According to MACE-MPA-0 (machine-learned potential), TiCr₅ (space group C2/m) (ε_biax = -2.4% in the (010) plane) (remark: without LO-TO splitting) has a highest zone-center phonon of 306 cm⁻¹. At the HSE06 level, Sn2PbSi (space group P3m1) (at 4.5 GPa) shows a lowest optical phonon at the zone centre (negative if imaginary) of 17.12 cm⁻¹. At the PBEsol level, Pb₆SSe₅ (space group C2/m) ((100)-plane biaxial strain: +1%, cell clamped out of plane) shows an energy relative to the unstrained cell of 2.074 meV/atom and a mean in-plane stress, positive in tension of 1.163 GPa. At the mBEEF level, Y2PtPdP2 (space group P-6m2) shows a formation energy of -1.42 eV per atom. Experimentally, unstrained ZnAl2O4 (Fd-3m) has a static permittivity of 8.5 (ceramic, at 12.3 GHz). According to r2SCAN+D3(BJ), zinc aluminate spinel (space group Fd3̄m) (-0.75% strain applied along the [111] axis) has a static dielectric constant of 8.4. At the PBEsol level, KFeI4 (space group P-4) shows a volume of 40.5 Å³ per atom. At the PET-OMat-S (machine-learned potential) level, GaAl₃P₂As₂ (space group Pmm2) shows a mean lattice thermal conductivity at 300 K of 31.78 W/(m K) and a mean lattice thermal conductivity at 300 K with a single isotope of each element of 32.09 W/(m K). According to r2SCAN+SOC, Tl₂SnZn₂Te₄ (space group C2/m) has a volume of 32.0 Å³ per atom. At the MACE-MPA-0 (machine-learned potential) level, Sc₃HfAl₈ (space group P3m1) shows a shear modulus (Hill average) of 71.46 GPa, a Young's modulus (Hill average) of 175.4 GPa, an elastic constant C11 of 207.4 GPa, an elastic constant C12 of 54.35 GPa, an elastic constant C13 of 63.28 GPa and an elastic constant C33 of 189.6 GPa. According to PBEsol, Ge₄Te₃Se (space group R3m) has an elastic constant C44 of 44.31 GPa, a highest zone-centre vibration of the computed cell of 154.3 cm⁻¹, an energy of mixing from GeTe and GeSe in the R3m structure of 14.66 meV/atom, a Poisson's ratio (Hill average) of 0.211, a longitudinal speed of sound in a polycrystal of 3.745 km/s and a transverse speed of sound in a polycrystal of 2.266 km/s. According to r²SCAN, Al₄AsS₃ (space group I4/mmm) (+1.2% strain applied along the [001] axis) has a volume of 17.4 Å³ per atom. According to HSE06, Cs2AcLaSe4 (space group P2/m) has a formation energy of -2.01 eV per atom. According to PBEsol, Mg₅S₄Se (space group I4/mmm) has a shear modulus (Hill average) of 52.43 GPa, a Young's modulus (Hill average) of 127.7 GPa, an elastic constant C11 of 145.2 GPa, an elastic constant C12 of 41.66 GPa and an elastic constant C13 of 39.61 GPa. According to r²SCAN, ScTiCo₄ (space group F4̄3m) (constrained to the ScHfCo₄ lattice) (remark: doubtful) has a mean distance to the nearest neighbour of 2.536 Å and a mean distance from the Ti site to its 16 nearest neighbours of 2.843 Å. According to MS-PBEl, ruthenium (Ru) (+2% strain applied along the [11̄00] axis) has a density of states within about 0.2 eV of the Fermi level of 0.770 states/eV per atom, a mean Fermi velocity of 6.633 10⁵ m/s, an energy relative to the unstrained cell of 8.527 meV/atom and a uniaxial stress, positive in tension of 10.28 GPa. According to SevenNet-0 (machine-learned potential), Ba₂InAuAs₂ (space group P6̄m2) (remark: without LO-TO splitting) has a highest zone-center phonon of 140 cm⁻¹. According to PBEsol, AuCu₄Ag (space group F4̄3m) has a formation energy of 0.03 eV per atom. According to HSE06, Zn₃SSeTe (space group Cm) (remark: doubtful) has a hole mass (harmonic mean over directions) of 0.310 m_e. At the r2SCAN+D3(BJ)-ATM level, Al₅C₃N (space group P6₃mc) (ε_biax = -1.5% in the (101̄0) plane) shows a mean electronic relative permittivity of 6.427 and a long-wavelength refractive index (mean over directions) of 2.535. According to HSE06, ScInN₂ (space group Pmmm) has a theoretical band gap of 2.28 eV. At the B1WC level, CsKSbH (space group P3m1) shows a lowest optical phonon at the zone centre (negative if imaginary) of 32.88 cm⁻¹. At the optPBE-vdW level, TaNbAs₂ (space group Imm2) shows a theoretical band gap of 0.00 eV. At the r²SCAN level, Cu₂ZnSiSe₂Te₂ (space group Fmm2) shows a lattice constant a of 8.094 Å, a lattice constant b of 8.215 Å, a lattice constant c of 11.46 Å, a density of 5.526 g/cm³, a mean distance to the nearest neighbour of 2.431 Å and a shortest distance from Cu to its first shell of neighbours of 2.414 Å. According to PET-MAD-S 1.6 (machine-learned potential), Pb₄GeSn₃ (space group Amm2) (ε_biax = -0.8% in the (010) plane) (remark: without LO-TO splitting) has a highest zone-center phonon of 202 cm⁻¹. At the r2SCAN-L level, IrAu₃ (space group Pm3̄m) (remark: doubtful) shows a density of states within about 0.2 eV of the Fermi level of 0.890 states/eV per atom. According to PBEsol, BaLaO2Cl (space group P4mm) has a static dielectric constant of 10.2. According to SCAN, CaYPd₄Ga₂ (space group P6̄m2) has a density of states within about 0.2 eV of the Fermi level of 0.469 states/eV per atom. According to LDA, ZnPd₅Al₄ (space group P4/mmm) has a volume of 13.7 Å³ per atom. At the PET-OMat-S (machine-learned potential) level, gallium tantalate (GaTaO₄) (space group Cmmm) shows a lowest optical phonon at the zone centre (negative if imaginary) of 76.44 cm⁻¹, a mean lattice thermal conductivity at 300 K of 10.81 W/(m K) and a mean lattice thermal conductivity at 300 K with a single isotope of each element of 10.84 W/(m K). At the LDA level, Ba₄Cd₄SiGe₃ (space group I4mm) (remark: doubtful: it includes the strain energy of another functional's geometry) shows a formation energy of -0.52 eV per atom. At the r²SCAN level, TaNbRu₄Co₂ (space group I4/mmm) shows a density of 12.13 g/cm³, a mean distance to the nearest neighbour of 2.679 Å, a lattice constant a of 5.366 Å, a lattice constant c of 7.567 Å and a mean distance from the Co site to its 12 nearest neighbours of 2.681 Å. At the LDA level, Rh₂ZnIn (space group P4/mmm) shows a density of states within about 0.2 eV of the Fermi level of 0.314 states/eV per atom and a mean Fermi velocity of 6.186 10⁵ m/s.